bare (100)-oriented germanium surface with asymmetric dimers in a primitive (2×2) pattern, surface Ge atom (bonded to 3 Ge, and to S of the adsorbate; 0.7 Å below the adsorbate-free surface's top heavy atom) beside intact adsorbed H2S, coverage = 0.78/nm2
functional: r²SCAN ΔSCF on r²SCAN+rVV10 geometries
remark: its lab check passed, but had no case like this; a 3p hole stands in for the 3d one
core-level Ge 3d5/2 binding energy (from the vacuum level of the adsorbate-free surface, calibrated to one measured line): 34.16 eV
core-level Ge 3d5/2 binding-energy shift (relative to the substrate's own line): 0.36 eV
initial-state part of the Ge 3d5/2 shift (relative to the substrate's own line): 0.28 eV
final-state (screening) part of the Ge 3d5/2 shift (relative to the substrate's own line): 0.08 eV